Computed values

formula, symmetry, system, functional, remark, result
clean CoO(100) slab, -, "reaction Co* + Hacnac(g) → Co(acnac)* + H* (on O) (acnac = 4-iminopent-2-en-2-olate) at a top Co atom (originally bonded to 5 O), 1.42 nm^2 surface supercell", r2SCAN+rVV10, not checked against measurements; another spin state is close in energy, reaction energy of the ligand's uptake -1.30 eV
β-Si3N4(0001) surface with 6.0 NH2 groups and 6.0 NH groups per nm², -, "etch step (*N)2(*NH)Ge(NH2) + HCl(g) → (*N)2(*NH)GeCl + NH3(g) (HCl replacing NH2; Ge in place of the reacting Si atom), supercell cross-section 1.50 nm²", HSE06-D3(BJ)//r2SCAN+rVV10, not checked against measurements; a proton is already shared or passed in the adsorbed state, adsorption energy before reaction (negative if bound) -1.11 eV
Ta4N3, I4/mmm, "interstitial Cd, vacancy-ordered rock-salt structure", PBEsol on r2SCAN geometries, not checked against measurements, solution energy (against bulk Cd) 7.82 eV
a single F adatom on Nb(110), -, -, r2SCAN+rVV10, -, distance to the nearest Nb atom (at the easiest hop's saddle) 2.12 Å; height above the clean surface's outermost atom (at the easiest hop's saddle) 1.52 Å; Bader charge (at the easiest hop's saddle) -0.78 e; magnitude of its Hirshfeld spin moment (at the easiest hop's saddle) 0.00 μB
diffusion of Al along the Σ11 (113)[1-10] symmetric tilt GB in fcc Rh, -, -, RPBE, the same calculation in r2SCAN missed its lab check, segregation energy from its most stable site in bulk Rh (negative if bound) -0.10 eV
an O vacancy in amorphous In-Sn oxide (In:Sn = 9:1), -, "mean over sites, Fermi level at the conduction band minimum, against ½O2", HSE06 (relaxed in HSE06), "a learned potential made the glass; not checked against measurements; some of its traps are shallow in r2SCAN, and may ionise in a larger cell; at some sites another trap is over 1 eV lower", formation energy (charge 0) 3.58 eV
hydroxylated m-ZrO2(-111) at a bridging OH coverage of 4.5 nm⁻², -, "surface O atom (bonded to Zr, and to Zr of the adsorbate; accepting an H bond from O; 0.3 Å above the adsorbate-free surface's top heavy atom) beside the adsorbed product of the step O-Zr(C5H5)(NMe2)2* → O-Zr(C5H5)(NMeCH2)* + HNMe2 (earlier: ZrCp(NMe2)3 binds at O-H and loses NMe2 as HNMe2), adsorbed at an areal density of 0.75/nm²", HSE06 ΔSCF on r2SCAN+rVV10 geometries, "its lab check passed, but had no case like this; the product may have lower forms", "core-level O 1s binding energy (from the vacuum level of the adsorbate-free surface, calibrated to one measured line) 533.90 eV; core-level O 1s binding-energy shift (relative to the substrate's own line) -0.73 eV"
OH adsorbed on Si-terminated CoSi2(111) precovered with 9.9 N per nm², -, 1.12 nm² cell, rev-vdW-DF2, "the surface itself rearranges; the layer rearranges into a higher form than its reference, and a lower one may exist; may include a further rebuilding of the surface", net Bader charge on the adsorbate -0.82 e; work function change on adsorption 0.02 eV; highest harmonic wavenumber of the adsorbate 3457 cm-1
W2C, P-31m, "K migration by the vacancy mechanism, on W's site, paired with a vacancy of W", optB86b-vdW on r2SCAN geometries, the same calculation in r2SCAN missed its lab check, activation energy of diffusion at a fixed vacancy concentration 2.67 eV
gaseous PtCl4, -, name: platinum tetrachloride, G0W0@ωB97X-D3(BJ)//ωB97X-D3(BJ), not checked against measurements, "binding energy of occupied level 1 (counted from the highest, with levels of like energy grouped) 10.8 eV; binding energy of occupied level 2 (counted from the highest, with levels of like energy grouped) 10.9 eV; binding energy of occupied level 3 (counted from the highest, with levels of like energy grouped) 11.2 eV; binding energy of occupied level 4 (counted from the highest, with levels of like energy grouped) 11.3 eV; binding energy of occupied level 5 (counted from the highest, with levels of like energy grouped) 11.9 eV; binding energy of occupied level 6 (counted from the highest, with levels of like energy grouped) 12.0 eV"
dinickel silicide, No. 62, "Re dissolved, element-rich limits at μi = μi(pure element) or where a vacancy formation energy reaches zero, other compounds neglected", optB86b-vdW on r2SCAN geometries, not checked against measurements; this route is in doubt, "equilibrium activation energy of diffusion as an interstitial, from its most stable site (Ni-rich) 4.73 eV; equilibrium activation energy of diffusion as an interstitial, from its most stable site (Si-rich) 5.53 eV"
amorphous In-Ga-Zn oxide (In:Ga:Zn = 2:3:1), -, "In atom (bonded to 6 O at 2.08 to 2.55 Å), defect-free, quenched sample 3", r2SCAN with semicore states, "such values missed their lab check, which had only other elements; a learned potential made the glass", quadrupole coupling C_Q of ¹¹⁵In 136 MHz
otherwise clean GaSb(110) surface, -, "reaction C2H5* → H* + C2H4(g) (β-hydride elimination; the group's β H atom goes to a surface Sb atom that is three or more bonds from its site) at two bonded surface atoms (Ga-C2H5 and bare Sb), periodic surface cell, 1.58 nm²", r2SCAN+rVV10, -, Bader charge of the reacting Ga atom at the transition state 0.59 e; Bader charge of the reacting Sb atom at the transition state -0.09 e; Bader charge of the reacting H atom at the transition state -0.18 e
"Si(SiH3)2(OH)-H + OH⁻ + N(CH3)4⁺ (aq), Si-H bond cleavage (Si cluster)", -, "microsolvated by 3 additional H2O, c(preassociated etchant) = 1 mol/L, associative path", ωB97M-V/C-PCM//B3LYP-D4, "this method missed its lab check; the change with temperature is unreliable; rough, as its top isn't a saddle", "log10 of the Eyring rate per bond in s⁻¹ (80 °C, 1 mol/L of preassociated etchant) 5.3"
"rearranged form of amorphous Al2O3 with OH, then modified (OH replaced by Br: 0.9 per nm²)", -, "recoil ejection of Br from the surface, kick along the outward normal to the Br atom, which has 1 Br-Al bond to the surface and lies 0.55 Å below the highest atom, 1.11 nm² cell at 0 K", r2SCAN molecular dynamics, not checked against measurements; a learned potential made the glass, outward kinetic energy left to the Br once it has escaped (estimated after a recoil of 7.377 eV) 0.58 eV
hafnium orthosilicate, No. 141, "La–P complex (La_Hf–P_Si), charge -1, spin 1/2, about C1 symmetry, nucleus: La with 8 O at 2.31 to 2.49 Å, part of the defect, 3.84 Å from the atom with the most spin", r2SCAN on HSE06 geometries, this charge is never the stable one, net spin on the atom (in its Voronoi cell) 0.001 electrons